Computed values

- Pb3S2BrCl in Cm, monoclinic: PBEsol (remark: doubtful) static εr 35.1
- GaSbO4 in F-43m, cubic: PET-OMAD-S (machine-learned potential) volume per atom 25.0 Å³/atom
- HfSnGe2O8 in C2/m: PBEsol volume per atom 10.9 Å³/atom
- In3GaAs4 in P-4m2, tetragonal, +1.5% biaxial strain parallel to (110), zero out-of-plane strain: PET-OMAD-S (machine-learned potential) (remark: without LO-TO splitting) highest Γ-point phonon frequency 230 cm-1